First-principles data

## Ta2VRh (331) surface in No. 225
r²SCAN results
workfunction: 4.17 eV